compound  space group  system  theory  remark  result  experimental value
Li2Mo6S2Se6Sr  No. 1  -  r²SCAN+rVV10  -  atomic volume 19.5 Å³/atom  -
AlN12Sc4Y7  No. 156  -  r²SCANh  -  mass density 5.24 g/cc  -
BCaPd6Y  No. 166  -  r²SCAN  -  formation energy -0.80 eV per atom  -
N5V6  No. 65  -  r²SCAN  the magnetic order is undecided  magnetic moment per atom 0.08 μB/atom  -
FeZn  No. 129  -  r²SCAN  -  mass density 7.86 g/cc; energy relative to the most stable decomposition products 48 meV/atom; atomization energy per atom 3.03 eV per atom; density of states at the Fermi energy 0.45 per eV per atom  -
Li6S2Te  No. 139  -  HSE  -  magnetic moment per atom 0.00 μB/atom  -
Bi15NdOSbSe10  No. 6  -  r²SCAN+rVV10  -  formation energy -0.47 eV per atom  -
2H delafossite AlAuO2  -  -  HSE  -  calculated bandgap 1.78 eV  -
ordered Ba0.5Ca0.5H2  No. 62  -  r²SCAN  -  formation energy -0.58 eV per atom  -
C3F4  Pbcn  (001) surface  r²SCAN+rVV10  -  E_vac − E_VBM 7.69 eV  -
Na4O4Si  No. 114  -  r²SCAN  -  magnetic moment per atom 0.00 μB/atom  -
B12V5  No. 12  -  r²SCAN  -  mass density 4.91 g/cc; atomization energy per atom 6.39 eV per atom; density of states at the Fermi energy 0.385 per eV per atom  -
Ba2Ca2Cl4FH7Sr2  No. 25  -  HSE  -  calculated direct band gap 2.85 eV; calculated SOC-corrected band gap 2.81 eV  -
zinc-blende CdS  F-43m  -  the study of doping limits (r²SCAN, against HSE06's band edges)  -  Fermi-level limit for hole doping, measured upward from the top of the valence band -0.05 eV; n-type doping limit below the conduction band minimum -0.96 eV  -
RhTa  No. 123  -  r²SCAN  -  shear modulus 88 GPa; Young's modulus of elasticity 238 GPa  -
wurtz-stannite AgCd2GaS4  -  P_S center  the study of a defect (r²SCAN, along one configuration coordinate)  -  HR factor of the defect 9.6; room-temperature spectral width of the acceptor emission 0.29 eV  -
I4In4MgSn2Te5  No. 156  -  r²SCAN+rVV10  -  atomic volume 36.0 Å³/atom  -
RuC  F-43m  interstitial H  the study of a defect (r²SCAN, against HSE06's band edges)  -  defect formation energy (DFE) with EF at the center of the band gap, under defect-favoring growth conditions 1.48 eV  -
La3Ni4Sm  No. 6  (101) surface plane, non-spin-polarized  r²SCAN  -  surface formation energy 0.94 J m⁻²  -
MgO8TiV2  No. 12  (001) surface plane  r²SCAN  -  surface formation energy 0.78 J m⁻²  -
MgBe2N2  P-3m1  -  a search for surface states (r²SCAN)  -  calculated combined extension of occupied and unoccupied surface states into the gap 1.66 eV; calculated band gap narrowing due to occupied surface states 0.00 eV; calculated intrusion of empty surface bands into the bulk gap 1.66 eV  -
IrYZn  No. 62  (101) surface plane  r²SCAN  -  work function 4.07 eV  -
Zr2GeSiTe2  P-4m2  (001) surface  r²SCAN  -  surface formation energy 0.07 J m⁻²  -
Li3Mg5O32Si2Ti14  No. 1  -  r²SCAN+U  -  mass density 3.79 g/cc; energy relative to the most stable decomposition products 35 meV/atom  -
BeMg3Te4  No. 121  -  G0W0 with spin-orbit coupling  -  calculated bandgap 3.71 eV  -
GaZr2O4(AsO4)  I-4  -  r²SCAN  -  K0 219 GPa  -
Au5C4Ta6  No. 164  -  r²SCAN  -  formation energy -0.45 eV per atom  -
orthorhombic IrO3Sr  -  (210) surface plane  r²SCAN  -  surface formation energy 1.19 J m⁻²  -
B3O6Y  No. 2  (101) surface plane  r²SCAN+rVV10  -  surface formation energy 0.74 J m⁻²  -
S3Ta  No. 12  non-spin-polarized  r²SCAN+rVV10  -  calculated direct band gap 0.38 eV  S3Ta (orthorhombic, C2221): band gap = 0.14 eV (Peierls gap 2Δ of the charge-density-wave state)
Co10Ge3Si7  P21  -  r²SCAN  -  magnetic moment per atom 0.00 μB/atom  -
B-Nb2O5  C2/c  -  HSE  -  calculated direct band gap 4.22 eV  Nb2O5 (orthorhombic, Pbam): band gap = 3.5 eV